HISS + one-dimensional multiphonon theory with HSE06 coupling predicts that La-site Ti in hexagonal lanthana (P$\bar{3}$m1) (μ$_{tot}$(q = 0) = 1 μB, μ$_{tot}$(q = -1) = 0 μB, q = -1 in a metastable atomic configuration) (remark: a lower electronic state was found; from an extrapolated curve; such values missed their lab check badly, and real capture can be far faster) has a direct multiphonon capture cross-section at 300 K (electron capture at charge 0) of 1.7e-16 cm².
LAK on r2SCAN geometries predicts that an O atom (bonded to 3 Ga; 3.19 Å from the defect) at two interstitial H from a split H2 (charge 0; as one H on metal and a hydroxyl; the metals nearest to either H are Ga at 1.6 Å, Ga at 2.4 Å, Ga at 2.5 Å, Zn at 2.8 Å and Ga at 3.0 Å) in amorphous Ga-Zn oxide (Ga:Zn = 5:1) (remark: such values missed their lab check; a learned potential made the glass) has a quadrupole coupling C_Q of ¹⁷O of 5.47 MHz.